First-principles data

zinc-blende phase of Al0.75Sc0.25N in which zinc substitution for 12.5% of the cations is compensated by vacancies on 4.17% of the nitrogen sublattice, stress-free, Al30Sc12Zn6N46 SQS supercell, one configuration
functional: DFT (r2SCAN)
remark: not checked against measurements
E − Ewz: 69.9 meV per formula unit

Mg/Hf co-doped rocksalt AlN with 8.33% Mg and 8.33% Hf on the cation sites, stress-free, Al40Mg4Hf4N48 SQS supercell, one configuration
functional: DFT (LDA)
remark: the same calculation in r2SCAN+rVV10 missed its lab check
E − Ewz: 114.1 meV per formula unit

NaCl-type Al0.67Sc0.33N with Ti on 12.5% of cation sites, compensated by 4.17% cation-site vacancies, stress-free, Al24Sc16Ti6N48 SQS supercell, one configuration
functional: DFT (r2SCAN)
remark: the same calculation in r2SCAN+rVV10 missed its lab check
E − Ewz: 41.3 meV per formula unit

layered hexagonal (held flat) GaN with Sb on 8.33% of the cation sites, stress-free, one quasi-random Ga44Sb4N48 cell
functional: HSE06 on r2SCAN+rVV10 geometries
remark: not checked against measurements
E − Ewz: 482.4 meV per formula unit